At the DFT (r2SCAN) level, CaRu2Ge2 (Fddd, No. 70) shows a nearest neighbours (Ru–Ge) of 2.37 Å and a nearest neighbours (Ca–Ge) of 3.25 Å. At the r2SCAN+rVV10 level, SrCaMgSbAs (Cmc21) shows an electrons per atom (filled shells, As 4p) of 5.0 and a band centre from the valence band top (filled shells, As 4p) of -1.73 eV. According to DFT (r2SCAN), Ca2CuZn3 (Fmmm, No. 69) has a mean Bader basin volume (Ca) of 14.6 Å³, a mean Bader basin volume (Cu) of 23.9 Å³ and a mean Bader basin volume (Zn) of 24.6 Å³. At the DFT (r2SCAN) level, HfRh4Zn2Al (P4/mmm, No. 123) shows a colour CIELAB (L*) of 76, a colour CIELAB (a*) of -3, a colour CIELAB (b*) of 2 and a colour CIELAB (C*) of 4.